DFT results

α-Al2O3 (space group R-3c), Ga on Al's site next to Zr on Al's site, charge -1, atom: O with 2 Al at 1.77 Å and 1 Zr at 2.05 Å, 2.1 Å from the defect by r²SCAN => Bader charge of O (ground state) -1.55 e, change in the Bader charge of O (from the perfect crystal) 0.13 e
m-zirconium dioxide, pair made of yttrium on the zirconium site and chlorine on the oxygen site, net charge 0, at the O lattice position having 3 Zr atoms 2.05 to 2.16 Å away by r²SCAN => Bader charge of O (one atom 3.3 Å from the defect's centre) -1.36 e, Bader charge of O (one atom 3.4 Å from the defect's centre) -1.37 e, Bader charge of O (mean over 2 atoms 3.5 Å from the defect's centre) -1.35 e, Bader charge of O (one atom 3.6 Å from the defect's centre) -1.31 e, Bader charge of O (mean over 2 atoms 3.9 Å from the defect's centre) -1.33 e, Bader charge of O (one atom 4.7 Å from the defect's centre) -1.35 e
monoclinic hafnia, pair made of tantalum on the hafnium site and strontium on the hafnium site, q = -1 by r²SCAN => Bader charge of O (one atom 4.0 Å from the defect's centre) -1.35 e, Bader charge of Hf (mean over 3 atoms 4.5 Å from the defect's centre) 2.64 e, Bader charge of O (one atom 5.7 Å from the defect's centre) -1.29 e
sandwich of non-crystalline Al₂O₃ between molybdenum (110) slabs enriched in oxygen by 6.2 atoms per nm², O atom (bonded to 1 B at 1.37 Å and 1 Al at 1.77 Å with an angle of 119°; bonded to the added B; 2.5 Å into the amorphous Al2O3 from the electrode's outer plane) at interstitial B (1.2 Å outside the electrode's outer plane) in a stack by r²SCAN (remark: one small model of the interface; the stack has a lower, rebuilt form; includes a wider rearrangement of the stack; atoms move off their sites) => Bader charge of O (ground state) -1.68 e, gain of electrons on the atom with a core hole (in the bands within about 1 eV of the Fermi level) -0.03
HZO (space group Pc, monoclinic), pair made of nitrogen on the oxygen site and gallium on the hafnium site, polar o-phase, (001) planes stacked Hf/Zr/Hf/Zr, q = +2, O site with 2 × d(Hf–O) of 2.12–2.24 Å and 2 × d(Zr–O) of 2.15–2.26 Å by r²SCAN => Bader charge of O (one atom 3.0 Å from the defect's centre) -1.31 e, Bader charge of Hf (one atom 3.1 Å from the defect's centre) 2.64 e, Bader charge of O (mean over 2 atoms 3.3 Å from the defect's centre) -1.35 e, Bader charge of Zr (one atom 3.3 Å from the defect's centre) 2.66 e, Bader charge of O (one atom 3.4 Å from the defect's centre) -1.35 e, Bader charge of Zr (one atom 3.6 Å from the defect's centre) 2.68 e
hydroxylated anatase TiO₂(001) slab with 4.7 terminally bound OH per nm² of surface, O atom (in C2H7O3Ti; bonded to C and Ti, and to Ti of the surface) of the adsorbed product of the step O-Ti(OMe)3* + H2O → O-Ti(OH)(OMe)2* + MeOH (earlier: Ti(OMe)4 monomer binds at O-H and loses OMe as MeOH), adsorption density 0.78 nm⁻² by r2SCAN on r2SCAN+rVV10 geometries (remark: the real surface's full reconstruction is left out; the product may have lower forms) => Bader charge of O (ground state) -1.19 e, Bader charge of O (with the core hole, counting its charge) -0.73 e, adsorbate's gain of Bader electrons with the core hole (which overstates the charge transfer) 0.28
zircon-type ZrSiO₄, pair made of fluorine on the oxygen site and aluminum on the silicon site, charge 0, atom: O with 1 Al at 1.70 Å and 2 Zr at 2.05 to 2.22 Å, 1.7 Å from the defect by r²SCAN => Bader charge of O (ground state) -1.43 e, change in the Bader charge of O (from the perfect crystal) 0.05 e
monoclinic gallium(III) oxide, pair made of zirconium on the gallium site and calcium on the gallium site, net charge 0, at the Ga lattice position having 6 O atoms 1.94 to 2.07 Å away by r²SCAN => Bader charge of O (mean over 3 atoms 3.6 Å from the defect's centre) -1.31 e, Bader charge of Ga (one atom 4.1 Å from the defect's centre) 2.00 e, Bader charge of Ga (one atom 4.2 Å from the defect's centre) 2.00 e, Bader charge of Ga (one atom 4.6 Å from the defect's centre) 2.00 e, Bader charge of Ga (one atom 4.7 Å from the defect's centre) 2.00 e